Simulation summary

At the r²SCAN level, Hf₄AlC₂N (No. 186) shows a volume per atom of 14.2 A^3/atom.
At the r²SCAN level, La₂Ni₁₅In₁₁ (No. 8) shows a √⟨v_F²⟩ of 2.20 10⁵ m/s, an intraband plasma frequency for a-axis polarisation of 2.25 eV, a plasma frequency ωp along b of 2.41 eV and a c-axis plasma frequency of 2.05 eV.